First-principles data

crystal, case, theory, remark, result
5-layer MoS2 with AbA CaC AbA CaC AbA stacking, "registry given bottom first, anions in caps", HSE06 on r²SCAN+rVV10 geometries, not checked against measurements, mean electrostatic potential at layer 2's atoms minus layer 1's (from the bottom) 56.1 mV; mean electrostatic potential at layer 3's atoms minus layer 2's (from the bottom) -49.6 mV; mean electrostatic potential at layer 4's atoms minus layer 3's (from the bottom) 49.6 mV; mean electrostatic potential at layer 5's atoms minus layer 4's (from the bottom) -56.1 mV
AbA-BcB-AbA-BcB-AbA-BcB-stacked 6-layer WSe2, "registry given bottom first, anions in caps", rev-vdW-DF2 with spin-orbit coupling, not checked against measurements, mean electrostatic potential at layer 2's atoms minus layer 1's (from the bottom) -40.4 mV; mean electrostatic potential at layer 3's atoms minus layer 2's (from the bottom) 49.6 mV; mean electrostatic potential at layer 4's atoms minus layer 3's (from the bottom) -49.4 mV; mean electrostatic potential at layer 5's atoms minus layer 4's (from the bottom) 49.4 mV; mean electrostatic potential at layer 6's atoms minus layer 5's (from the bottom) -60.0 mV